crystal  space group  system  method  remark  result  expt.
CdZnSiO4  Pmma  -  PBE  -  cell volume per atom 11.4 Å^3/atom  -
Ga2LuAlO6  R3  -2% uniaxial strain along [0001]  PBE  -  conduction-band effective mass 0.31 m₀  -
Pd  Im-3m  -  PBEsol  -  calculated density 12.06 g/cm3; ⟨dNN⟩ 2.670 angstrom; lattice parameter a 3.083 angstrom; average distance from the Pd site to its 8 nearest neighbors 2.670 angstrom  Pd (fcc, Fm-3m): density 12.03 g/cm³ (298 K)
rock salt ZrC  -  +4.5% uniaxial strain along [001]  LDA  without LO-TO splitting  ω_max(Γ) 471 1/cm  unstrained ZrC (Fm-3m): zone-centre TO phonon 13 THz (zone-centre optical mode, TO and LO not distinguished)